Simulation summary

NaAgBr<sub>2</sub> (sodium silver bromide) (space group R-3m, No. 166) | HSE12s | calculated minimum direct band gap 3.874 eV
intermetallic WRh<sub>7</sub> (space group Fm-3m, No. 225) | DFT-r2SCAN | ρ(300 K) 9 μΩ-cm
GaInAsSb (space group P3m1) | PET-OMat-S (machine-learned potential) | lowest zone-center optical phonon frequency (negative if imaginary) 25.19 1/cm
Hf2N2Se (space group P63/mmc), +1.5% biaxial strain in the (0001) plane | r²SCAN+rVV10 | calculated minimum direct band gap 2.056 eV
KAuC<sub>2</sub> (potassium gold carbide) (space group P4<sub>2</sub>/mmc, No. 131) | DFT-r2SCAN | ε<sub>s</sub> 8
Hf<sub>2</sub>TaNbGe<sub>2</sub> (hafnium tantalum niobium germanide) (space group P-4m2, No. 115) | MS1 | D(E) averaged from about 0.2 eV below to about 0.2 eV above E<sub>F</sub> 0.357 states/eV per atom
intermetallic AuInAg<sub>2</sub> (space group P4/mmm, No. 123) | DFT-r2SCAN | volume 19 A^3/atom
zirconium disulfide (space group R-3m, No. 166), P = 2 GPa | rev-vdW-DF2 | lowest zone-center optical phonon frequency (negative if imaginary) 155.5 1/cm
Cd<sub>3</sub>ZnSe<sub>4</sub> (cadmium zinc selenide) (space group Amm2, No. 38), +3.6% shear deformation between [010] and [100] | DFT-HSE06 (remark: without LO-TO splitting) | highest phonon wavenumber at q = 0 (without LO–TO splitting) 193 1/cm
Ca<sub>3</sub>ZnO<sub>4</sub> (calcium zinc oxide) (space group Cmmm, No. 65), -0.8% uniaxial strain parallel to [001] | MACE-MPA-0 (machine-learned potential) | volume 13 A^3/atom
intermetallic IrRhCdPb (space group F-43m, No. 216), fixed IrRhCdGa cell | DFT-r2SCAN | D(E) averaged from about 0.2 eV below to about 0.2 eV above E<sub>F</sub> 0.539 states/eV per atom | average v<sub>F</sub> 4.432 10⁵ m/s
intermetallic VCr<sub>3</sub> (space group Fm-3m, No. 225) | DFT-PBEsol | isotropic aggregate V<sub>P</sub> 7.401 km s⁻¹ | speed of sound (shear waves, polycrystal) 3.835 km s⁻¹ | θ<sub>D</sub> from the mean sound velocity 566.3 K